Computed values

V6MoIr [Amm2] was studied in r2SCAN, where its mean Bader charge on vanadium atoms equals 0.50 e, its mean Bader charge on molybdenum atoms equals -0.77 e and its mean Bader charge on iridium atoms equals -2.21 e. Ho7Co4InGe12 [P4/m] was studied in r2SCAN, where its mean Bader charge on holmium atoms equals 1.53 e, its mean Bader charge on cobalt atoms equals -0.50 e, its mean Bader charge on indium atoms equals -0.48 e and its mean Bader charge on germanium atoms equals -0.69 e. Within r2SCAN, MgHfPd2Cu2Al2 [P-4m2] is found to have a mean Bader charge on magnesium atoms of 1.61 e, a mean Bader charge on hafnium atoms of 1.64 e, a mean Bader charge on palladium atoms of -1.89 e, a mean Bader charge on copper atoms of -0.86 e and a mean Bader charge on aluminum atoms of 1.12 e. SrRh2Al2 [P4/nmm] was studied in r2SCAN, where its mean Bader charge on strontium atoms equals 1.38 e, its mean Bader charge on rhodium atoms equals -2.28 e and its mean Bader charge on aluminum atoms equals 1.60 e. Within r2SCAN, Ag5SbS4 [Cmc21] is found to have a mean Bader charge on silver atoms of 0.39 e, a mean Bader charge on antimony atoms of 1.18 e and a mean Bader charge on sulfur atoms of -0.78 e. Within r2SCAN, NiRhB [Fdd2] is found to have a mean Bader charge on nickel atoms of 0.18 e, a mean Bader charge on rhodium atoms of -0.23 e and a mean Bader charge on boron atoms of 0.04 e. Within r2SCAN, LiCaPO4 [P31c] is found to have a mean Bader charge on lithium atoms of 0.90 e, a mean Bader charge on calcium atoms of 1.65 e, a mean Bader charge on phosphorus atoms of 3.87 e and a mean Bader charge on oxygen atoms of -1.61 e. HfTiCSe [P-6m2] was studied in r2SCAN, where its mean Bader charge on hafnium atoms equals 1.81 e, its mean Bader charge on titanium atoms equals 1.61 e, its mean Bader charge on carbon atoms equals -2.17 e and its mean Bader charge on selenium atoms equals -1.25 e. Ba2Cd [I4/mmm] was studied in r²SCAN+rVV10, where its mean Bader charge on barium atoms equals 0.77 e and its mean Bader charge on cadmium atoms equals -1.55 e. Within r²SCAN+rVV10, Fr2AgGaCl6 [Fm-3m] is found to have a mean Bader charge on francium atoms of 0.88 e, a mean Bader charge on silver atoms of 0.68 e, a mean Bader charge on gallium atoms of 1.67 e and a mean Bader charge on chlorine atoms of -0.68 e. ZnCr2(PO4)2 [C2/c] was studied in r²SCAN+U, where its mean Bader charge on zinc atoms equals 1.43 e, its mean Bader charge on chromium atoms equals 1.53 e, its mean Bader charge on phosphorus atoms equals 3.87 e and its mean Bader charge on oxygen atoms equals -1.53 e. Within r²SCAN+rVV10, La4GaTe2Se [P2/m] is found to have a mean Bader charge on lanthanum atoms of 1.51 e, a mean Bader charge on gallium atoms of -1.83 e, a mean Bader charge on tellurium atoms of -1.36 e and a mean Bader charge on selenium atoms of -1.47 e. Within r²SCAN+U, Ni3Sn2V(PO4)6 [R3] is found to have a mean Bader charge on nickel atoms of 1.45 e, a mean Bader charge on tin atoms of 2.67 e, a mean Bader charge on vanadium atoms of 2.28 e, a mean Bader charge on phosphorus atoms of 3.89 e and a mean Bader charge on oxygen atoms of -1.47 e. Within r2SCAN, Zr6ZnSn [Pm-3] is found to have a mean Bader charge on zirconium atoms of 0.53 e, a mean Bader charge on zinc atoms of -1.45 e and a mean Bader charge on tin atoms of -1.72 e. Pt2CuZn8 [Immm] was studied in r2SCAN, where its mean Bader charge on platinum atoms equals -1.18 e, its mean Bader charge on copper atoms equals -0.15 e and its mean Bader charge on zinc atoms equals 0.31 e. NaLiMnO3 [C2/m] was studied in r²SCAN+U, where its mean Bader charge on sodium atoms equals 0.86 e, its mean Bader charge on lithium atoms equals 0.90 e, its mean Bader charge on manganese atoms equals 1.98 e and its mean Bader charge on oxygen atoms equals -1.25 e. Within r2SCAN, TiPd8Zn2 [Immm] is found to have a mean Bader charge on titanium atoms of 1.60 e, a mean Bader charge on palladium atoms of -0.33 e and a mean Bader charge on zinc atoms of 0.50 e. Within r2SCAN, Y2Al [Cmcm] is found to have a mean Bader charge on aluminum atoms of -1.76 e. Within r²SCAN+rVV10, Sr2B2S5 [P1] is found to have a mean Bader charge on strontium atoms of 1.57 e, a mean Bader charge on boron atoms of 1.74 e and a mean Bader charge on sulfur atoms of -1.33 e. Within r2SCAN, TaPd4Au3 [C2/m] is found to have a mean Bader charge on tantalum atoms of 1.70 e, a mean Bader charge on palladium atoms of -0.18 e and a mean Bader charge on gold atoms of -0.32 e. Mo(O2)F5 [Immm] was studied in r²SCAN+rVV10, where its mean Bader charge on molybdenum atoms equals 2.92 e, its mean Bader charge on oxygen atoms equals 0.00 e and its mean Bader charge on fluorine atoms equals -0.59 e. Y2Pd5Cu [Pbam] was studied in r2SCAN, where its mean Bader charge on yttrium atoms equals 1.71 e, its mean Bader charge on palladium atoms equals -0.66 e and its mean Bader charge on copper atoms equals -0.14 e. Sr6Pd2PtN [P21/c] was studied in r2SCAN, where its mean Bader charge on strontium atoms equals 1.28 e, its mean Bader charge on palladium atoms equals -1.86 e, its mean Bader charge on platinum atoms equals -1.93 e and its mean Bader charge on nitrogen atoms equals -2.02 e. Sr3Pd4In4 [I-43m] was studied in r2SCAN, where its mean Bader charge on strontium atoms equals 1.37 e, its mean Bader charge on palladium atoms equals -0.90 e and its mean Bader charge on indium atoms equals -0.13 e.